Simulation summary

surface reaction NiCl2* → NiCl* + Cl* on nickel-terminated δ-Ni2Si(100) (axes b < a < c) precovered with 5.7 iodine atoms/nm², lateral cell area: 1.05 nm²
functional: rev-vdW-DF2
remark: the barrier may be too low, as DFT didn't follow the whole path
Ni-Cl distance in the transition state (breaking bond): 3.37 Å
magnitude of the transition state's imaginary frequency (rigid slab): 50 cm-1
net Bader charge on the adsorbate in the transition state: -0.95 e
zero-point correction to the forward barrier: 0.00 eV